First-principles data

With HSE, we obtain for monoclinic CGa₂La₂Ru₂ (010) in C2/m, No. 12 (10.6 Å thin film) (remark: doubtful: it includes the strain energy of another functional's geometry) a γ_surf of 1.7 J/m².
Calculations on rhombohedral CHfSZr (11-20) in R3m, No. 160 (6.7 Å thin film) with HISS (remark: doubtful: it includes the strain energy of another functional's geometry) yield a γ_surf of 2.6 J/m².
With r²SCAN, we obtain for orthorhombic LaPdSn₂ (100) in Cmcm, No. 63 (6.7 Å thin film) a γ_surf of 1.0 J/m².
With HSE, we obtain for trigonal Bi₂CaO₆ (11-20) in P-31m, No. 162 (11.1 Å thin film) a γ_surf of 1.1 J/m².
With rMS-RPBEl, we obtain for hexagonal AuBaMg (10-10) in P-62m, No. 189 (14.0 Å thin film) (remark: doubtful: it includes the strain energy of another functional's geometry) a γ_surf of 0.5 J/m².
Calculations on the (001) surface of TiSe2 in Fd-3m (10.0 Å film) with optB88-vdW (remark: doubtful: it includes the strain energy of another functional's geometry) yield a γ_surf of 0.5 J/m².
Calculations on the (111) surface of In3Sn in Pm-3m (8.1 Å film) with HISS (remark: doubtful: it includes the strain energy of another functional's geometry) yield a γ_surf of 0.3 J/m².
With r²SCAN, we obtain for arsenopyrite-type AsFeSe (010) (14.5 Å thin film) a γ_surf of 1.1 J/m².
Calculations on the (110) surface of LaSc2Ni in P4/mmm (4.6 Å film) with GGA-PBEsol yield a γ_surf of 1.0 J/m².
Calculations on tetragonal InTa₃ (110) in P4/mmm, No. 123 (12.1 Å thin film) with r²SCAN yield a γ_surf of 2.1 J/m².
With r2SCAN+rVV10, we obtain for hexagonal BaNi₂Si (11-20) in P6₃/mmc, No. 194 (10.0 Å thin film) a γ_surf of 1.2 J/m².
Calculations on tetragonal Bi₃Pd₄ (101) in I4/mmm, No. 139 (7.0 Å thin film) with r²SCAN yield a γ_surf of 0.8 J/m².
With r2SCAN+rVV10, we obtain for rhombohedral AlRu₄Ta₃ (11-20) in R-3m, No. 166 (8.7 Å thin film) (remark: doubtful: it includes the strain energy of another functional's geometry) a γ_surf of 2.7 J/m².
With GGA-PBEsol, we obtain for orthorhombic AlIn₂Sb₃ (010) in Imm2, No. 44 (13.6 Å thin film) a γ_surf of 0.5 J/m².
Calculations on the (110) surface of MgSc2Zn in P4mm (4.4 Å film) with GGA-PBEsol yield a γ_surf of 1.1 J/m².
Calculations on tetragonal GeHfTa (001) in P4/nmm, No. 129 (14.8 Å thin film) with HSE (remark: doubtful: it includes the strain energy of another functional's geometry) yield a γ_surf of 2.3 J/m².
With r2SCAN+rVV10, we obtain for trigonal HfN₂Zn (11-20) in P3m1, No. 156 (9.7 Å thin film) a γ_surf of 2.0 J/m².
With r²SCAN, we obtain for orthorhombic CoGa₂ (010) in Fddd, No. 70 (6.5 Å thin film) a γ_surf of 1.4 J/m².
With MS1, we obtain for the (10-10) surface of La2Pd4InAl in P-3m1 (7.8 Å film) (remark: doubtful: it includes the strain energy of another functional's geometry) a γ_surf of 1.3 J/m².
Calculations on filled β-Mn-type Mo₃NPt₂ (001) (3.4 Å thin film) with HISS (remark: doubtful: it includes the strain energy of another functional's geometry) yield a γ_surf of 3.0 J/m².
With optB88-vdW, we obtain for rhombohedral Al₄Pt₂Rh (0001) in R-3m, No. 166 (13.7 Å thin film) (remark: doubtful: it includes the strain energy of another functional's geometry) a γ_surf of 1.5 J/m².
Calculations on trigonal GaO₃Si (11-20) in P-31m, No. 162 (9.4 Å thin film) with vdW-DF2 (remark: doubtful: it includes the strain energy of another functional's geometry) yield a γ_surf of 1.0 J/m².
Calculations on rhombohedral CoIrNiRh (11-20) in R3m, No. 160 (7.9 Å thin film) with HSE (remark: doubtful: it includes the strain energy of another functional's geometry) yield a γ_surf of 2.1 J/m².
Calculations on cubic CoGeNiZn (110) in F-43m, No. 216 (4.0 Å thin film) with BEEF-vdW (remark: doubtful: it includes the strain energy of another functional's geometry) yield a γ_surf of 1.2 J/m².
With PET-OMat-S (machine-learned potential), we obtain for the (10-10) surface of MgHf2Pt4Zn in R-3m (6.5 Å film) a γ_surf of 1.4 J/m².
With r2SCAN+rVV10, we obtain for the (010) surface of MgSc5N6 in C2/m (4.7 Å film) a γ_surf of 3.5 J/m².
Calculations on the (110) surface of TaMn2Si in Fm-3m (6.2 Å film) with SevenNet-0 (machine-learned potential) yield a γ_surf of 2.3 J/m².
With HSE, we obtain for monoclinic Cu₂Y₃Zn₄ (110) in C2/m, No. 12 (7.9 Å thin film) (remark: doubtful: it includes the strain energy of another functional's geometry) a γ_surf of 1.2 J/m².
With PET-OMat-S (machine-learned potential), we obtain for rhombohedral AuK₅P₂ (11-20) in R-3m, No. 166 (8.3 Å thin film) a γ_surf of 0.3 J/m².
With HSE, we obtain for orthorhombic Ca₂CdSb₂ (100) in Pnma, No. 62 (10.7 Å thin film) a γ_surf of 0.4 J/m².
With SevenNet-0 (machine-learned potential), we obtain for cubic CoFe (110) in Pm-3m, No. 221 (5.9 Å thin film) a γ_surf of 2.1 J/m².
With PET-MAD-S 1.6 (machine-learned potential), we obtain for the (001) surface of PtSi2 in Pnnm (12.5 Å film) a γ_surf of 1.4 J/m².